Formula & Symmetry & Case & Functional & Remark & Result \\
\hline
an isolated pair of neutral Ru and La atoms & - & lowest electronic state found, spin-unrestricted & scalar-relativistic MP2 & unlike r2SCAN's & Nα − Nβ at R = 0.7 Å 3 \\
clean (111) surface of copper & - & reaction C3H7Cl2Si* → C3H7* + Cl2Si* at a full inhibitor layer of trichloro(propyl)silane (bound by Si(nPr)Cl3 → SiC3H7Cl2* + Cl*; 2.0 per nm²), 1.48 nm² surface unit cell & transition-state theory on r2SCAN+rVV10 & this method missed its lab check on layers' densities and losses; an unconfirmed saddle; the product can fall back, so it assumes a further step that takes 1 s; the products may lie far above their lowest places; with estimated vibrations & lg(r_net / s⁻¹) per site, competing pathways excluded, T = 150 °C -17.7; lg(r_net / s⁻¹) per site, competing pathways excluded, T = 250 °C -14.3; lg(r_net / s⁻¹) per site, competing pathways excluded, T = 350 °C -12.0; lg(r_net / s⁻¹) per site, competing pathways excluded, T = 450 °C -10.4 \\
peroxy linkage formed by self-trapped holes (charge state +2) in an amorphous oxide of In and Ga in the atomic ratio 1:2 & - & localized within a few Å of an O site at the valence band maximum, originally coordinated by one Ga (1.87 Å) and two In (2.02, 2.05 Å), Fermi level at the CBM, referenced to the defect-free film & DD-PBE0 & a learned potential made the glass; not checked against measurements, and a related check on crystals missed; one site in one model & defect formation energy E^f[X^q] for q = +2 3.89 eV \\
SiO2 film on Si3N4 & - & N atom (bonded to 3 Si at 1.67 to 1.78 Å; 2.8 Å from the defect's centre; 6.5 Å into the amorphous Si3N4 from the interface) at an N vacancy (charge +1; 4.6 Å into the amorphous Si3N4 from the interface) in a stack & HSE06 ΔSCF & atoms' shifts narrowly missed their lab check; one small model of the interface & N 1s core-electron binding energy shift (ΔCEBE), zeroed at the interior average of the amorphous Si3N4 film without the defect -0.78 eV \\
gaseous OsI & - & name: osmium monoiodide & B2GP-PLYP-D3(BJ)//ωB97X-D3(BJ) & not checked against measurements; includes a large, rough spin-orbit shift & adiabatic ionisation energy 8.12 eV; electron affinity (adiabatic) 1.91 eV \\
electron-induced loss of a singly charged chlorine cation from gas-phase InCl2(PH3) leaving neutral InCl(PH3) and 2 free electrons & - & - & B2GP-PLYP-D3(BJ)//ωB97X-D3(BJ) & not checked against measurements & thermochemical threshold at 0 K 14.90 eV \\
α-cristobalite SiO2(101) terminated by 4.9 non-geminal single silanol groups per nm² & - & reaction O-SiH(NMe2)2* + H2O → O-SiH(NMe2)(OH)* + HNMe2 (co-reactant's ligand exchange; following O-H* + SiH(NMe2)3 → O-SiH(NMe2)2* + HNMe2; the grafted Si is bonded to one O of the surface), surface cell area 1.63 nm² & r2SCAN+rVV10 & - & TS distance between the Si and O atoms that become bonded 2.09 Å; TS distance between the H and O atoms that become bonded 1.59 Å; TS distance between the H and N atoms that become bonded 1.17 Å; TS bond length of the shorter of the two O–H bonds that are cleaved 1.01 Å; TS bond length of the longer of the two O–H bonds that are cleaved 1.32 Å; d(Si–N) at the TS (bond cleaved) 1.85 Å \\
beta-gallia & - & nearest-neighbor F_{O}–V_{Ga} pair, charge 0, spin 1, on the Ga site with 4 O at a mean 1.84 Å and the O site with 3 Ga at a mean 1.91 Å, about C1 symmetry, nucleus: Ga with 6 O at 1.92 to 2.10 Å, 1.98 Å from the atom with the most spin, mean of 2 alike & r2SCAN on HSE06 geometries & - & ⁶⁹Ga quadrupole coupling constant 11.2 MHz; local spin population from Voronoi analysis -0.008 electrons \\
diamond cubic Si & Fd-3m & Au on Si's site next to interstitial O, charge 0, spin 1/2, about Cs symmetry, nucleus: Si with 4 Si at 2.33 to 2.36 Å, 4.72 Å from the atom with the most spin, mean of 2 alike & r2SCAN on HSE06 geometries & - & local spin population from Voronoi analysis 0.017 electrons \\
the first transition state in the aqueous cleavage of the Si-O bond of Si(OH)F2-OSiH3 (a cluster model of SiO2) by water (helped by H2SO4) & - & 3 further explicit waters, etchant at 1 mol/L, its parts already together, associative path; at this point: Si-O forms & B3LYP-D4/C-PCM & - & distance between the central Si and the leaving O 1.639 Å; abs(ν_imag) 154 cm⁻¹; forming Si–O bond distance 2.251 Å; angle θ between the incipient bond and the bond to the leaving group (LG) 80 degrees \\
lutetium-doped ZrO2, monoclinic P21/c polymorph, 6.25% cation-site substitution, 1.56% of O sites vacant as compensation & - & polar-phase (111) in-plane lattice, ε∥ = +2%, this phase in its lowest-energy epitaxial orientation, single quasirandom Zr30Lu2O63 supercell & r2SCAN+rVV10 & - & effective coordination of Lu atoms 6.3; mean bond length around Lu 2.206 Å; effective coordination of Zr atoms 6.6; mean bond length around Zr 2.138 Å; effective coordination of O atoms 3.4; mean bond length around O 2.138 Å \\
the gas-phase dissociative electron attachment e⁻ + Ir(allyl)(CO)3 → Ir(allyl)(CO)2⁻ + CO & - & - & ωB97M-V//ωB97X-D3(BJ) & not checked against measurements & thermochemical threshold at 0 K 0.20 eV \\